Calculated properties

Q: What does rev-vdW-DF2 give for Rh(CH2CHCHCH2)Cp adsorbed on Rh(211) precovered with 1.7 (Cp) per nm² (1.78 nm² cell) (remark: the search may have missed a lower arrangement of the layer)?
A: The shortest bond from adsorbate Rh to surface Rh is 2.62 Å, the shortest bond from adsorbate C to surface Rh is 2.12 Å, the longest C-C bond length within the adsorbate is 1.47 Å and the longest Rh-C bond length within the adsorbate is 2.32 Å.